Calculated properties

amorphous InGaZnO4 of low density (4.75 g/cm³), O atom (bonded to 2 In and 1 Zn; 2.53 Å from the defect) at an O vacancy holding two H (charge 0; as two H on metals; the missing O was bonded to 2 In, 1 Ga and 1 Zn; nearest metals Zn at 2.0 Å, Ga at 2.4 Å, In at 2.5 Å, In at 2.5 Å and Ga at 3.3 Å) by r2SCAN meta-GGA (remark: not checked against measurements; a learned potential made the glass; with the core hole its sign may differ) → initial-state O 1s binding-energy shift (relative to its element's mean in the defect-free film) -0.14 eV, initial-state O 1s binding-energy shift (relative to the same atom without the defect) -0.11 eV